DFT results

ZrCuSi2 (space group P4/nmm, #129), Li_{Cu} defect, 1-in-8 replacement by optB88-vdW (remark: doubtful: it includes the strain energy of another functional's geometry) => substitution energy E_sub -0.05 eV
VCoPtPd (space group I-4m2, #119), Pt_{Pd}^× defect, periodic cell with 32 atoms by r2SCAN (remark: doubtful) => mean outward NN displacement Δr around the defect -0.003 Å, displacement d_max of the most displaced host atom 0.016 Å
In5GaSb6 (space group P1, #1), Ga_{Sb}^× defect (site 1 of 3), 36-site supercell, all Δμ = 0 relative to the elemental phases by HSE06 (remark: doubtful: it includes the strain energy of another functional's geometry) => formation energy 1.72 eV
(010)-oriented YMoN3 surface (space group P21/m, #11), 5.4 Å thick film by HSE06 => calculated band-gap energy 2.12 eV